HNO₃ (Cmc2₁) was studied in the Bethe-Salpeter equation for an X-ray absorption spectrum (on r2SCAN's bands), where its Bethe–Salpeter N 1s photoabsorption cross section at the lowest-energy peak equals 7.287 Mb.
Within the Bethe-Salpeter equation for an X-ray absorption spectrum (on r2SCAN's bands), (NO₂)BrF₆ (nitryl hexafluorobromate) (P1) is found to have a Bethe–Salpeter N 1s photoabsorption cross section at the lowest-energy peak of 9.261 Mb.
(HF)3(NF3) (R3) was studied in the Bethe-Salpeter equation for an X-ray absorption spectrum (on r2SCAN's bands), where its Bethe–Salpeter N 1s photoabsorption cross section at the lowest-energy peak equals 25.627 Mb.
NOF (Pmn21) was studied in the Bethe-Salpeter equation for an X-ray absorption spectrum (on r2SCAN's bands), where its Bethe–Salpeter N 1s photoabsorption cross section at the lowest-energy peak equals 8.661 Mb.